DFT results

Within r2SCAN, static, by perturbation theory, triclinic CsMg5ZnAl5Te14 (P1, No. 1) is found to have a zero-frequency second-order non-linear optical coefficient d of the powder of 17.16 pm/V and a static SHG coefficient d for parallel polarizations in the optimal direction of 25.64 pm/V.